Task: estimate the PBEsol on rescaled r²SCAN geometries result for a free-standing 0.57 nm thick (110) film of CuAl2 (space group I4/mcm) (5 atomic layers, both faces Al-terminated and cut 1.35 Å above the next Al layer, with 4.9 N atoms/nm² adsorbed in an ordered layer on the top face) (remark: this method missed its lab check on elements' work functions).
Answer: WF (avg. of top and bottom faces) 4.26 eV

Task: estimate the PBEsol on rescaled r²SCAN geometries result for a freestanding 1.75 nm (112̄0) film of WC (tungsten carbide) (space group P6̄m2, #187) (thickness of 12 atomic planes) (remark: this method missed its lab check on elements' work functions).
Answer: work function Φ 4.71 eV

Q: What does RPBE//r²SCAN+rVV10 give for the (010) surface of NiSi (indexed in Pnma with b as the shortest axis), initially clean, following adsorption of 0.9 iodine atoms per nm² (periodic surface cell, 1.13 nm² in area) (remark: the starting surface has a lower form)?
A: The WF is 4.69 eV and the Δφ vs. the unmodified surface is 0.14 eV.

Q: What does r²SCAN give for a freestanding 1.78 nm (110) film of Mo (space group Im3̄m, #229) (thickness of 8 atomic planes) (remark: this method missed its lab check on elements' work functions)?
A: The work function Φ is 4.60 eV.

Task: estimate the r²SCAN+rVV10 result for one Ni atom on free-standing nanoporous graphene with a F-terminated one-ring pore (6 C atoms removed, 6 rim atoms each bonded to one F) (adsorbed state, 72-atom supercell of the sheet).
Answer: work function on the side with the atom 3.80 eV

Q: What does RPBE on rescaled r²SCAN geometries give for a freestanding 1.7 nm (001) film of TiSi₂ (titanium silicide) (space group Fddd, #70) (thickness of 8 atomic layers, lattice parameters ordered a < b < c) (remark: this method missed its lab check on elements' work functions)?
A: The work function Φ is 3.50 eV.

Q: What does r²SCAN+rVV10 give for one V atom on free-standing graphene with a divacancy whose 4 rim atoms are replaced by O (where it lands, in a periodic sheet of 70 atoms)?
A: The work function on the side with the atom is 3.67 eV.

Task: estimate the rev-vdW-DF2//r²SCAN+rVV10 result for TiN(111), with a full layer of O in the places of the next N, after adsorbing 19.4 Cl per nm² (periodic surface cell, 0.93 nm² in area) (remark: a rebuilt layer, which a real surface needn't reach).
Answer: WF 6.47 eV and Δφ vs. the unmodified surface 0.66 eV